Simulation summary

2H-MoS2 (P63/mmc), C on S's site next to Ti on Mo's site, 2H polytype, at the measured lattice, charge 0, atom: S with 1 C at 2.01 Å, 2 Mo at 2.42 Å and 1 Ti at 2.43 Å, 2.0 Å from the defect | r²SCAN ΔSCF (remark: such values missed their lab check, which had only other elements) | S 2p initial-state CLS vs. defect-free bulk 0.57 eV